Formula & Symmetry & Method & Average Y-site bond length (6 nearest neighbors) [Å] \\
\hline
β-Y2Si2O7 & C2/m & HSE & 2.269 \\
Sr2YRuO6 & C2/m & GGA-PBEsol & 2.202 \\
Y4SbTe3S & Cm & r²SCAN & 3.024 \\
YTaS4 & P2/m & r²SCAN+D3(BJ) & 2.691 \\